DFT results

## orthorhombic BiCu (No. 51), biaxially strained by -2% in the (001) plane
r²SCAN+D3(BJ) results
energy difference ΔE with respect to the unstrained lattice: 10.18 meV/atom
average in-plane stress (σ_xx + σ_yy)/2 (tensile > 0): -3.769 GPa

## tetragonal Cu₂KCsC₄ (No. 123), biaxially strained by +1% in the (001) plane
PET-OMat-S (machine-learned potential) results
energy difference ΔE with respect to the unstrained lattice: 0.667 meV/atom
average in-plane stress (σ_xx + σ_yy)/2 (tensile > 0): 0.408 GPa

## tetragonal Nb₃Ta₅ (No. 123), biaxially strained by -0.75% in the (001) plane
r2SCAN results
remark: doubtful
energy difference ΔE with respect to the unstrained lattice: 1.921 meV/atom

## rhombohedral AlIn₆Sb₇ (No. 160), [0001] axis strained uniaxially by +1%
PBEsol results
energy difference ΔE with respect to the unstrained lattice: 0.734 meV/atom
uniaxial stress (tension positive): 0.707 GPa

## tetragonal Ni₂GeSi (No. 129), biaxially strained by +3% in the (001) plane
r2SCAN results
remark: doubtful
energy difference ΔE with respect to the unstrained lattice: 15.87 meV/atom

## chalcopyrite GaCuS₂, [110] axis strained uniaxially by -3%
CHGNet 0.3.0 (machine-learned potential) results
energy difference ΔE with respect to the unstrained lattice: 1.691 meV/atom
uniaxial stress (tension positive): -0.958 GPa

## monoclinic NbHf₂TiO₈ (No. 8), [001] axis strained uniaxially by -2.4%
PBEsol results
energy difference ΔE with respect to the unstrained lattice: 5.569 meV/atom
uniaxial stress (tension positive): -5.439 GPa

## orthorhombic NiCo₃Ir (No. 44), biaxially strained by +2% in the (010) plane
PET-OMat-S (machine-learned potential) results
energy difference ΔE with respect to the unstrained lattice: 7.059 meV/atom
average in-plane stress (σ_xx + σ_yy)/2 (tensile > 0): 4.680 GPa

## hexagonal Gd₂O₃, strained +5.4% in shear between [11-20] and [1-100]
rigid-ion Morse (force field) results
energy difference ΔE with respect to the unstrained lattice: 3.156 meV/atom
shear stress: 1.270 GPa

## tetragonal FeRb₂F₅ (No. 123), [001] axis strained uniaxially by -1.5%
PET-OMat-S (machine-learned potential) results
energy difference ΔE with respect to the unstrained lattice: 1.286 meV/atom
uniaxial stress (tension positive): -1.319 GPa

## Ca6SnSiO2 (P4/mmm), +2.4% biaxial strain in the (110) plane
r2SCAN results
energy difference ΔE with respect to the unstrained lattice: 10.01 meV/atom
average in-plane stress (σ_xx + σ_yy)/2 (tensile > 0): 3.034 GPa

## tetragonal Mg₂Pb₂SSe₃ (No. 99), biaxially strained by +1.5% in the (110) plane
PET-OMat-S (machine-learned potential) results
energy difference ΔE with respect to the unstrained lattice: 3.558 meV/atom
average in-plane stress (σ_xx + σ_yy)/2 (tensile > 0): 1.422 GPa

## tetragonal Rb₂GeBr₂I₂ (No. 139), biaxially strained by +2% in the (001) plane
PET-OMat-S (machine-learned potential) results
energy difference ΔE with respect to the unstrained lattice: 3.517 meV/atom
average in-plane stress (σ_xx + σ_yy)/2 (tensile > 0): 0.646 GPa

## Hf4InGa (Cmmm), +1.2% uniaxial strain along [010]
PET-OMat-S (machine-learned potential) results
energy difference ΔE with respect to the unstrained lattice: 0.525 meV/atom
uniaxial stress (tension positive): 0.638 GPa

## FeSi-type RuSi (No. 198), biaxially strained by +0.75% in the (111) plane
MACE-MPA-0 (machine-learned potential) results
energy difference ΔE with respect to the unstrained lattice: 1.971 meV/atom
average in-plane stress (σ_xx + σ_yy)/2 (tensile > 0): 3.129 GPa

## orthorhombic MnK₂S₂ (No. 72), [100] axis strained uniaxially by -1.5%
MACE-MPA-0+D3(BJ) (machine-learned potential) results
energy difference ΔE with respect to the unstrained lattice: 0.393 meV/atom
uniaxial stress (tension positive): -0.324 GPa

## monoclinic ReMoTaSe₆ (No. 8), strained +1.5% in shear between [001] and [010]
rev-vdW-DF2 results
energy difference ΔE with respect to the unstrained lattice: 0.584 meV/atom
shear stress: 0.602 GPa

## La2NiGa10 (I4/mmm), +1% biaxial strain in the (100) plane
PET-OMAD-S (machine-learned potential) results
energy difference ΔE with respect to the unstrained lattice: 0.953 meV/atom
average in-plane stress (σ_xx + σ_yy)/2 (tensile > 0): 0.694 GPa

## trigonal Ti₆O (No. 163), biaxially strained by +2% in the (0001) plane
SevenNet-0 (machine-learned potential) results
energy difference ΔE with respect to the unstrained lattice: 6.195 meV/atom
average in-plane stress (σ_xx + σ_yy)/2 (tensile > 0): 3.130 GPa

## Hf4ZrSnN8 (Amm2), +2.4% uniaxial strain along [010]
r2SCAN results
energy difference ΔE with respect to the unstrained lattice: 11.20 meV/atom
uniaxial stress (tension positive): 12.43 GPa

## hexagonal Al₂PtHf₆ (No. 189), +1.6% [1-100] uniaxial strain, lateral dimensions fixed
SevenNet-l3i5 (machine-learned potential) results
energy difference ΔE with respect to the unstrained lattice: 2.599 meV/atom
uniaxial stress (tension positive): 2.525 GPa

## rhombohedral ZnCd₅MgTe₇ (No. 160), [11-20] axis strained uniaxially by +1%
PET-OMAD-S (machine-learned potential) results
energy difference ΔE with respect to the unstrained lattice: 0.367 meV/atom
uniaxial stress (tension positive): 0.365 GPa

## orthorhombic SnZnCu₂S₄ (No. 40), [100] axis strained uniaxially by +1.6%
PET-OMat-S (machine-learned potential) results
energy difference ΔE with respect to the unstrained lattice: 0.963 meV/atom
uniaxial stress (tension positive): 0.949 GPa

## tetragonal CuPt₅P (No. 123), biaxially strained by -1.5% in the (001) plane
PET-MAD-S 1.6 (machine-learned potential) results
energy difference ΔE with respect to the unstrained lattice: 7.280 meV/atom
average in-plane stress (σ_xx + σ_yy)/2 (tensile > 0): -5.387 GPa